{"formula": "bare NiSi(010), in the setting Pnma, whose b is the shortest axis versus amorphous SiO2 with 4.1 OH per nm²", "case": "initial uptake of tricarbonyl(trimethylenemethane)ruthenium with no inhibitor, precursor at 10 Pa", "xc": "transition-state theory on rev-vdW-DF2//r2SCAN+rVV10 (no better than guessing on published processes)", "remark": "this method missed its lab check on sticking probabilities; first steps on ideal surfaces, not a film's selectivity; one patch of a glass that a learned potential made; the reference surface relaxed to a lower form; the slab has a lower form; this approach missed its lab check on selectivity; uptake on NiSi(010) may be too high", "log10 of the uptake rate on NiSi(010) over that on SiO2 (150 °C)": 8.7}